DFT results

Calculations on Sc2SeSTe [Cm] with rVV10 yield an energy of mixing from Sc2Se2Te and Sc2S2Te in the R3m structure of 7.489 meV/atom.